Zr4N (space group Cmmm, No. 65) by HISS => average volume per atom 19.5 Å3/atom